Computed values

| crystal | system | method | CQ(¹¹⁵In) [MHz] | net spin within the atom's Voronoi cell [electrons] |
|---|---|---|---|---|
| bixbyite In₂O₃ | substitutional osmium impurity at the indium site, charge +1, spin 1, on the In site with 6 O at a mean 2.18 Å, about Ci symmetry, nucleus: In with 6 O at 2.11 to 2.22 Å, 3.83 Å from the atom with the most spin, mean of 2 alike | r²SCAN on HSE06 geometries | -134 | 0.004 |